When the reaction Al(OiPr)* + F* + iPrOH(g) → Al(OiPr)2* + HF(g) at a top Al atom (originally bonded to 6 F) on α-AlF3(01-12) at its sixfold site (1.92 nm² cell) is calculated with RPBE//r2SCAN+rVV10 (remark: not checked against measurements; a state may be metastable), the reaction energy of the ligand's uptake is 1.13 eV.

We ran HSE06 on r2SCAN geometries on an In atom (neighbours O at 2.16, 2.18, 2.22, 2.24 and 2.37 Å; H at 1.77 Å; nearest metal Ga at 2.89 Å; 1.77 Å from the defect) at interstitial H (charge -1; as H on metal; nearest metals In at 1.8 Å, In at 2.7 Å, Zn at 2.8 Å, Zn at 2.9 Å and Zn at 3.5 Å) in amorphous oxide with a metal composition of In:Ga:Zn = 2:1:1 (remark: such values missed their lab check, which had only other elements; a learned potential made the glass; usually not the lowest form at this charge) and found that its quadrupole coupling C_Q of ¹¹⁵In is -222 MHz and its field-gradient asymmetry η is 0.47.

When an O atom (bonded to 1 In and 3 Ga; 2.69 Å from the defect) at interstitial H (charge -1; as a hydroxyl; nearest metals Ga at 2.5 Å, Ga at 2.5 Å, Ga at 2.5 Å, Ga at 2.6 Å and In at 2.8 Å) in amorphous indium-gallium oxide (1:2 In:Ga) is calculated with r²SCAN (remark: not checked against measurements; a learned potential made the glass; metals trap two of the electrons, and in HSE06 such forms are almost never as stable as charge +1; includes a lasting rearrangement of the glass; without the cell's charged background, about 0.2 eV higher per unit of positive charge; with the core hole its sign may differ), the initial-state O 1s binding-energy shift (relative to its element's mean in the defect-free film) is 1.07 eV and the initial-state O 1s binding-energy shift (relative to the same atom without the defect) is 0.02 eV.

When the band of the O-H stretch of OH bonded to Ga and In (one mode per cell) at the reacting site before the step O-SiH2(NEt2)* + H2O → O-SiH2(OH)* + HNEt2 (earlier: SiH2(NEt2)2 binds at O-H and loses NEt2 as HNEt2) on amorphous InGaZnO4 with 6.9 OH per nm² (1.2 nm² cell) is calculated with GGA-PBEsol (remark: one small patch, and a learned potential made the glass), the mean length of the stretching bonds is 0.973 Å.

We ran r2SCAN on r2SCAN+rVV10 geometries on a surface O atom (bonded to H and Si, and to Al of the adsorbate; donating an H bond to O; 0.1 Å below the adsorbate-free surface's top heavy atom) beside intact adsorbed AlI3 on hydroxylated α-cristobalite SiO₂(101) (single silanols, 4.9 OH/nm²) (surface coverage 0.61 nm⁻²) and found that its Bader charge of O (ground state) is -1.58 e and its Bader charge of O (with the core hole, counting its charge) is -0.97 e.

When a surface Cu atom (bonded to O; 0.9 Å below the adsorbate-free surface's top heavy atom; one of 4 alike) beside reacted GaMe3 (split into C2H6Ga (on O) and CH3O (with O from the slab, with no bond to the surface)) on bare Cu2O(111) (coverage 0.81 per nm²) is calculated with r2SCAN ΔSCF on r2SCAN+rVV10 geometries (remark: its lab check passed, but had no case like this; another termination may be more stable; the surface is metastable, as it has a lower form; includes a rearrangement of the slab; other products may be lower; less sure for a transition metal in a compound), the core-level Cu 2p3/2 binding-energy shift (relative to the substrate's own line) is 0.02 eV, the initial-state part of the Cu 2p3/2 shift (relative to the substrate's own line) is -0.02 eV and the final-state (screening) part of the Cu 2p3/2 shift (relative to the substrate's own line) is 0.04 eV.

We ran HSE06 on r2SCAN+rVV10 geometries on polar orthorhombic (Pca21) ZrO2 with Mg on 6.25% of the cation sites and compensating vacancies on 3.12% of the O sites (clamped to the polar phase's (001) plane at +2% biaxial strain, in its own lowest orientation, one quasi-random Zr30Mg2O62 cell) (remark: not checked against measurements) and found that its energy relative to the polar Pca21 film is -16.5 meV per formula unit.

When one H2 molecule on free-standing graphene with a trivacancy (chemisorbed in dissociated form) is calculated with r2SCAN+rVV10 (remark: bonds of the sheet break open; one such state, which may not be the lowest), the distance of its centre of mass from the sheet's mid-plane is 0.00 Å, the lateral distance of its centre of mass from the defect's centre is 0.70 Å, the Bader charge of the molecule's atoms together is 0.16 e, the shortest distance from the molecule's H to the sheet's C is 1.08 Å, the H-H distance between the molecule's formerly bonded atoms is 1.824 Å and the largest displacement of an atom of the sheet is 0.40 Å.